According to rev-vdW-DF2 on r2SCAN+rVV10 geometries, one Kr atom in non-crystalline SiO2 of normal mass density from a bond-switching simulation (at one cell's bottleneck, in a ring of 7 Si and 7 O atoms, centred 2.27 Å from the nearest atom of the undisturbed glass, closest contact Kr to O 2.65 Å) (remark: the same calculation in r2SCAN+rVV10 missed its lab check on average over such films; the glass is a bond-switching model) has a barrier to permeation (highest point of the easiest path through the glass, relative to the free gas) of 1.42 eV and a barrier to diffusion (highest point of the easiest path through the glass, relative to the lowest site) of 1.72 eV.